Simulation summary

## CH2CNH adsorbed on the NiSi (010) facet terminated by nickel and silicon (b axis shortest, c axis longest)
r²SCAN+rVV10//rev-vdW-DF2 results
remark: the same calculation in rev-vdW-DF2 missed its lab check
binding energy to the surface (negative if bound): -3.26 eV
ΔEf (vs. CH4(g), NH3(g), H2(g)): 1.52 eV